the third transition state in the aqueous cleavage of the Si-N bond of Si(NH2)(OH)2-NH2 (a cluster model of silicon nitride) by HF with H3PO4 (3 further explicit waters, etchant at 1 mol/L, its parts already together, associative path; at this point: Si-O breaks) was studied in B3LYP-D4/C-PCM, where its distance between the central Si and the leaving N equals 1.929 Å and its unsigned wavenumber of the imaginary mode equals 108 cm^-1.
Within B3LYP-D4/C-PCM, TS2 (aqueous Si–N cleavage by OH⁻, SiF3-NHCH3 cluster model of SiCN) (3 further explicit waters, etchant at 1 mol/L, associative path; at this point: 2 H transfers) is found to have a distance between the central Si and the leaving N of 1.699 Å and an unsigned wavenumber of the imaginary mode of 454 cm^-1.